Simulation summary

## free-standing (100) slab of polar orthorhombic (Pca21) Hf0.5Zr0.5O2 with 6 cation layers, polarization along the c axis, alternating Hf/Zr layers, coverage of 2 NH3 per 26 Å² on each surface
r²SCAN+rVV10 results
remark: not checked against measurements
mean bond length ⟨d⟩ between NH3 and its 1 cation neighbour on the face with positive bound charge: 2.45 Å
average Bader charge of NH3 coordinated to 1 cation on the positively polarized surface: 0.02 e
average metal–oxygen bond distance for O bonded to 2 cations at the positively poled surface: 2.04 Å
average q_Bader of O bound to 2 cations (P+ face): -1.31 e
average metal–oxygen bond distance for O bonded to 3 cations at the positively poled surface: 2.10 Å
average q_Bader of O bound to 3 cations (P+ face): -1.32 e

## substrate-free TiO2 film (tetragonal rutile, P42/mnm) with (110) orientation and 4 layers of cations, (2×1) surface cell of 38 Å², 2 NH3 adsorbed per side
r²SCAN+rVV10 results
remark: not checked against measurements
mean surface M–(μ_1-NH3) distance: 2.37 Å
mean net Bader charge of NH3 attached to 1 cation at the surface: 0.06 e
mean bond distance from surface O to its 2 nearest-neighbor cations: 1.85 Å
average Bader charge of 2-fold coordinated surface O: -1.12 e
mean bond distance from surface O to its 3 nearest-neighbor cations: 1.96 Å
average Bader charge of 3-fold coordinated surface O: -1.21 e

## m-HfO2 (111) slab in vacuum (P21/c, 5 cation layers), with 1 adsorbed NH3 per face in a 49 Å² surface unit cell
r²SCAN+rVV10 results
remark: not checked against measurements
mean surface M–(μ_1-NH3) distance: 2.30 Å
mean net Bader charge of NH3 attached to 1 cation at the surface: 0.08 e
mean bond distance from surface O to its 2 nearest-neighbor cations: 2.02 Å
average Bader charge of 2-fold coordinated surface O: -1.29 e
mean bond distance from surface O to its 3 nearest-neighbor cations: 2.14 Å
average Bader charge of 3-fold coordinated surface O: -1.33 e

## a free-standing (100) film of 6 cation layers cut from θ (C2/m) Al2O3, indexed on a 11.8 × 2.9 × 5.6 Å cell, 2×1 cell, with 1 NH3 taken up on each face per 33 Å² cell
r²SCAN+rVV10 results
remark: not checked against measurements
mean surface M–(μ_1-NH3) distance: 2.08 Å
mean net Bader charge of NH3 attached to 1 cation at the surface: 0.02 e
mean bond distance from surface O to its 3 nearest-neighbor cations: 1.88 Å
average Bader charge of 3-fold coordinated surface O: -1.67 e